Calculated properties

SnGe15 (Cm), neutral Sn-on-Ge antisite (site 14 of 15), 48-atom cell, Sn-rich by DFT-PBEsol (remark: doubtful: it relaxed to a cell whose proportions differ from the given one's by over 8%) => energy of formation 0.2 eV
trigonal Ni2AuIn2 (P3m1, trigonal), V_Au^0 (11-fold site), 30-atom cell, from the pure elements by DFT (r2SCAN) => energy of formation 1.7 eV
tetragonal CuHg2GaTe4 (I-4, tetragonal), Cu_i^0, 32-atom cell, from the pure elements by AM05 (remark: doubtful: it includes the strain energy of another functional's geometry) => energy of formation 1.0 eV
orthorhombic Sb4SeTe5 (Imm2, orthorhombic), Se_Te^0 (site 4 of 5), 30-atom cell, from the pure elements by hybrid DFT (HSE06) (remark: doubtful: it includes the strain energy of another functional's geometry) => energy of formation -0.5 eV